Calculated properties

[r2SCAN+rVV10] Rb2SrUSe4 (P2/m): local magnetic moment on U = 2.01 μB
[r2SCAN+rVV10] RbAgPuSeS2 (P21/m): local magnetic moment on Ag = -0.04 μB, local magnetic moment on Pu = 4.15 μB, local magnetic moment on Se = -0.12 μB